Calculated properties

compound	symmetry	functional	remark	energy of mixing from ScPt5Si and ScPt5Ge in the P4/mmm structure [meV/atom]
Sc2Pt10SiGe	I4/mmm	HSE06	doubtful: it includes the strain energy of another functional's geometry	3.655